Computed values

Calculations on CCCCC(ads) → CCCC(ads) + C(ads) on mixed-terminated (Ni/Si) NiSi(111) with r2SCAN+rVV10//rev-vdW-DF2 (remark: the same calculation in rev-vdW-DF2 missed its lab check; the surface itself rearranges) yield an E$_{TS}$ − E$_{IS}$, with the adsorbed reactant as initial state of 1.88 eV.